Formula & Case & Method & Result \\
\hline
first transition state of Al-O bond breaking in the aqueous etching of Al2O3 by H3PO4 (modeled with the AlF2(H2O)-OAl(OH)2(H2O) cluster) & 3 further explicit waters, etchant at 1 mol/L, a path on which the metal first binds the new group; at this point: Al-O forms & ωB97M-V/SMD//B3LYP-D4 & Al(central)–O(leaving) Wiberg index 0.45; partial charge on the central Al from IAO population analysis 1.62 e; leaving-oxygen IAO charge -0.90 e; WBI of the forming Al–O bond 0.16 \\
second transition state in the aqueous cleavage of the Al-O bond of Al(OH)2(H2O)-OSi(OH)3 (a cluster model of a silicate of Al) by HF2⁻ & 3 further explicit waters, etchant at 1 mol/L, a path on which the metal first binds the new group; at this point: Al-F forms & ωB97M-V/SMD//B3LYP-D4 & Al(central)–O(leaving) Wiberg index 0.55; partial charge on the central Al from IAO population analysis 1.54 e; leaving-oxygen IAO charge -1.06 e; WBI of the forming Al–F bond 0.14 \\
first intermediate in the aqueous cleavage of the Al-O bond of [Al(OH)3-OSi(OH)3]⁻ (a cluster model of a silicate of Al) by H3PO4 & 3 further explicit waters, etchant at 1 mol/L, a path on which the metal first binds the new group; at this point: with the bond whole and a new group other than water on the metal & ωB97M-V/SMD//B3LYP-D4 & Al(central)–O(leaving) Wiberg index 0.57; partial charge on the central Al from IAO population analysis 1.52 e; leaving-oxygen IAO charge -1.07 e \\
first transition state of Al-O bond breaking in the aqueous etching of Al2O3 by NH3 (modeled with the Al(OH)2(H2O)-OAl(OH)2(H2O) cluster) & 3 further explicit waters, etchant at 1 mol/L, a path on which the metal first binds the new group; at this point: Al-N forms & ωB97M-V/SMD//B3LYP-D4 & Al(central)–O(leaving) Wiberg index 0.43; partial charge on the central Al from IAO population analysis 1.53 e; leaving-oxygen IAO charge -0.90 e; WBI of the forming Al–N bond 0.13 \\
the third transition state in the aqueous cleavage of the Al-O bond of Al(OH)2(H2O)-OSi(OH)3 (a cluster model of a silicate of Al) by F⁻ & 3 further explicit waters, etchant at 1 mol/L, a path on which the metal first binds the new group; at this point: Al-O breaks & ωB97M-V/SMD//B3LYP-D4 & Al(central)–O(leaving) Wiberg index 0.14; partial charge on the central Al from IAO population analysis 1.51 e; leaving-oxygen IAO charge -0.89 e \\
second transition state in the aqueous cleavage of the Al-O bond of [Al(OH)3-OSi(OH)3]⁻ (a cluster model of a silicate of Al) by H2O2 (keeping its O-O bond) & 3 further explicit waters, etchant at 1 mol/L, a path on which the metal first binds the new group; at this point: 2 H transfers & ωB97M-V/SMD//B3LYP-D4 & Al(central)–O(leaving) Wiberg index 0.37; partial charge on the central Al from IAO population analysis 1.44 e; leaving-oxygen IAO charge -0.98 e \\
first intermediate in the aqueous cleavage of the Al-O bond of Al(OH)2(H2O)-OAl(OH)2(H2O) (a cluster model of Al2O3) by HO2⁻ (keeping its O-O bond) & 3 further explicit waters, etchant at 1 mol/L, a path on which the metal first binds the new group; at this point: with the bond whole and a new group other than water on the metal & ωB97M-V/SMD//B3LYP-D4 & Al(central)–O(leaving) Wiberg index 0.63; partial charge on the central Al from IAO population analysis 1.52 e; leaving-oxygen IAO charge -1.11 e \\
first transition state of Al-O bond breaking in the aqueous etching of Al2O3 by H3PO4 (modeled with the Al(OH)2(H2O)-OAl(OH)2(H2O) cluster) & 3 further explicit waters, etchant at 1 mol/L, a path on which the metal first binds the new group; at this point: Al-O forms & ωB97M-V/SMD//B3LYP-D4 & Al(central)–O(leaving) Wiberg index 0.48; partial charge on the central Al from IAO population analysis 1.57 e; leaving-oxygen IAO charge -0.92 e; WBI of the forming Al–O bond 0.11 \\